First-principles data

Compound; Case; Theory; Remark; Reaction energy for oxygen transfer from the film into the electrode [eV]
a shorted capacitor of polar (Pca21) ZrO2 (001) between O-ended RuO2(100) electrodes; 8 cation planes thick, rutile RuO2 strained to fit the film, abrupt single-domain model, polarization counted from cubic fluorite, polarized from bottom to top, with one O moved from the film's outermost layer into the electrode at the bottom interface, one per 80 Å², neutral cell; PBEsol with a finer k-mesh on r²SCAN+rVV10 geometries; "the same calculation in r2SCAN+rVV10 missed its lab check; an electrode reconstructed; an energy is sensitive to spin; includes a change in the film far from the defect; the film's middle turned into the tetragonal phase"; 4.61